Computed values

formula, case, theory, remark, result
unsupported 6-cation-layer (100) slab cleaved from ferroelectric o-ZrO2 (Pca21), "polar axis along c, 3 H2O adsorbed on each surface per 26 Å² cell", r²SCAN+rVV10, not checked against measurements; some molecules are loosely bound and turn easily; sensitive to the arrangement of H, interlayer spacing between cation layers 1 and 2 (numbered from the surface with the higher vacuum level) 2.639 angstrom; interlayer spacing between cation layers 2 and 3 (numbered from the surface with the higher vacuum level) 2.635 angstrom; interlayer spacing between cation layers 3 and 4 (numbered from the surface with the higher vacuum level) 2.636 angstrom; interlayer spacing between cation layers 4 and 5 (numbered from the surface with the higher vacuum level) 2.636 angstrom; interlayer spacing between cation layers 5 and 6 (numbered from the surface with the higher vacuum level) 2.640 angstrom
a free-standing (111) film of 5 cation layers cut from polar orthorhombic (Pca21) HfO2, "polar axis c, with 1 × (O added as a peroxide) on each face per 45 Å² cell", r²SCAN+rVV10, not checked against measurements, interlayer separation Δz between cation planes 1 and 2 (plane 1 at the positive polar surface) 2.980 angstrom; interlayer separation Δz between cation planes 2 and 3 (plane 1 at the positive polar surface) 2.959 angstrom; interlayer separation Δz between cation planes 3 and 4 (plane 1 at the positive polar surface) 2.960 angstrom; interlayer separation Δz between cation planes 4 and 5 (plane 1 at the positive polar surface) 2.935 angstrom